Computed values

- Ru in P63/mmc, cleavage through a sheet of Ir on Ru sites in the (0001) plane, 3.95 Ir per nm² or 1 per 4 primitive cells of the plane, neutral cell, cut between atomic planes 2.13 Å apart: PBEsol on rescaled r2SCAN geometries (remark: not checked against measurements) relaxed work of separation (both faces together) 5.99 J/m²
- monoclinic HfO2 in P21/c, Si on Hf's site next to interstitial Cu, charge 0, spin 1/2, about C1 symmetry, nucleus: O with 1 Si at 1.64 Å and 2 Hf at 2.10 to 2.17 Å, 3.36 Å from the atom with the most spin: PBEsol on HSE06 geometries isotropic ¹⁷O hyperfine coupling a -30.6 MHz, axial ¹⁷O hyperfine coupling b (A∥ = a + 2b) -6.17 MHz, quadrupole coupling eQVzz/h of ¹⁷O -2.53 MHz, net spin on the atom (in its Voronoi cell) 0.039 electrons
- In3AlAs4 in P-43m, Re on In's site, an ordered alloy: G0W0@r2SCAN + r2SCAN+rVV10 relaxation energies (remark: spin-orbit coupling matters here, and is left out; less sure for a partly filled d or f shell; not converged with the cell's size; not checked against measurements) transition level above valence band (+1/0) 0.62 eV
- intermediate complex on the reactant side of the transition state for the gas-phase insertion ReCl$_{5}$ + SiH$_{2}$ → Re(SiH$_{2}$Cl)Cl$_{4}$, triplet: ωB97X-D3(BJ) entropy at 298 K and 1 bar relative to the separated reactants -130.3 J/(mol K), Cl-Si distance (additional bond between the two reactants) 3.01 Å, Cl-Si Mayer bond order (additional bond between the two reactants) 0.14, total Hirshfeld charge on the first reactant's atoms -0.14 e, net spin population on the first reactant's atoms 1.15
- diffusion of subsurface O toward the Co/Si-terminated CoSi$_{2}$(110) surface, 1.2 O atoms/nm², from its most stable site 2.15 to 4.3 Å deep to that up to 2.15 Å deep: BEEF-vdW on rescaled rev-vdW-DF2 geometries (remark: not checked against measurements; not the effective barrier, as the route passes a lower minimum that would trap the atom) energy of the saddle point relative to the starting site (without zero-point energy) 0.76 eV
- one ruthenium atom incorporated on the silicon sublattice of Ti$_{5}$Si$_{3}$ at 2.6 Å below the Si/Ti-terminated (0001) face: BEEF-vdW on rescaled rev-vdW-DF2 geometries (remark: the same calculation in rev-vdW-DF2 missed its lab check on pure metals; run without spin, though it may be magnetic; reference state: run without spin, though it may be magnetic) segregation energy (from the like site 5.1 Å deep, negative if this site is favored) -0.36 eV
- substrate-free Hf$_{0.5}$Zr$_{0.5}$O$_{2}$ film 3 cation layers thick, cut parallel to the (101) plane of the tetragonal P42/nmc crystal, indexed on a 3.6 × 3.6 × 5.2 Å cell, Hf and Zr in alternate planes, with 4 × (O replaced by 2 F) on each face per 45 Å² cell: one-shot HSE06 on r2SCAN+rVV10 orbitals and geometries (remark: not checked against measurements; it may have no barrier to the lower form; only metastable; the k-mesh can miss a band edge) electron affinity (from the bulk band edge, face with the higher vacuum level) 5.14 eV, electron affinity (from the bulk band edge, face with the lower vacuum level) 5.08 eV
- (100)-oriented orthorhombic Hf$_{0.5}$Zr$_{0.5}$O$_{2}$ on amorphous Al$_{2}$O$_{3}$, O atom (bonded to 3 Al at 1.77 to 1.85 Å; 2.7 Å from the defect's centre; 2.4 Å into the amorphous Al2O3 from the interface) at an O vacancy (charge -1; spin moment 1 μB; at the interface) in a stack: PBEsol ΔSCF on HSE06 geometries (remark: atoms' shifts narrowly missed their lab check; one small model of the interface; the alloy is an ordered stand-in) initial-state part of the O 1s shift (relative to the same atom without the defect) -0.07 eV, final-state (screening) part of the O 1s shift (relative to the same atom without the defect) -0.29 eV
- cubic SrTiO$_{3}$, substitutional Re on the Ti site: r2SCAN with HSE06 band edges (remark: a charge may not be stable; such peaks were too low in GaN) emission peak if radiative (hole capture at charge +2) 1.25 eV
- bilayer of GaSe-type Ga2SeTe (Se-Ga-Ga-Te from the bottom) on SnSe2 in AbC AbbA stacking, sites lettered from the bottom, anions in capitals, strained to a common lattice: rev-vdW-DF2 (remark: not checked against measurements; rough, as the gap is nearly or fully closed) electrostatic potential step (vacuum above minus below) 491.5 mV, interlayer shear mode of rigid layers 16.4 cm-1, interlayer breathing mode of rigid layers 24.5 cm-1
- clean adatom/rest-atom reconstructed Si(111)-(2×2) after uptake of 3.9 HCl/nm², removal of one surface atom as SiCl2(g), 1.53 nm² cell: RPBE//r2SCAN+rVV10 (remark: not checked against measurements; a rebuilt layer, which a real surface needn't reach; an upper bound) removal energy (at the easiest site found, with any ligands taken from the surface) 3.77 eV
- fourth transition state (TS4) of water attack on the Si-N bond of the SiCN model cluster SiF$_{3}$-NHCH$_{3}$ in aqueous solution, 3 further explicit waters, in pure water, associative path; at this point: Si-N breaks: B3LYP-D4/C-PCM Si-N distance (bond to the leaving group) 2.848 Å, magnitude of the imaginary frequency 129 cm-1
- reaction Al(hfac)Cl* → Al(hfac)* + Cl* on Al/Cu-terminated θ-CuAl2(101), hfac: hexafluoroacetylacetonate: r2SCAN+rVV10//rev-vdW-DF2 (remark: this method puts whole depositions too far uphill) reaction energy (each species adsorbed separately) 0.26 eV
- metal-ferroelectric-metal stack of (001)-oriented Pca2_1 Hf$_{0.5}$Zr$_{0.5}$O$_{2}$ and Si-terminated CoSi$_{2}$(001) at zero bias, 8 cation planes thick, ordered alloy, fluorite-type CoSi2 strained to fit the film, abrupt single-domain model, polarization counted from cubic fluorite, with 1/2 O added and 1/2 H added for each outermost cation at its top interface, polarized away from the top interface, at the interface that the polarization points away from: r2SCAN+rVV10 (remark: not checked against measurements; the electrode is strained by up to 5.1%; an electrode reconstructed) greatest height of the film's O beyond its outermost cations 1.30 Å
- the second transition state in the aqueous oxidation of the Si-Si bond of Si(OH)2-Si on an edge of a ten-atom cage cut from silicon and capped with H, as on a (100) face (a cluster model of silicon) by H2O2 with HCl, 3 further explicit waters, etchant at 1 mol/L, its parts already together, multistep oxidation; at this point: H transfer: B3LYP-D4/C-PCM Si-Si distance (bond to the leaving group) 2.350 Å, magnitude of the imaginary frequency 306 cm-1
- monoclinic ZrO2 in P21/c, Nb on Zr's site, net spin 0 μB at charge +1 and 1 μB at charge 0: r²SCAN (remark: such values missed their lab check) relaxation energy (charge +1, from the geometry of charge 0) 0.80 eV, Huang Rhys factor (charge +1, from the geometry of charge 0) 12, effective phonon energy (charge +1, along the +1/0 configuration coordinate) 57 meV, relaxation energy (charge 0, from the geometry of charge +1) 0.75 eV, Huang Rhys factor (charge 0, from the geometry of charge +1) 12, effective phonon energy (charge 0, along the +1/0 configuration coordinate) 54 meV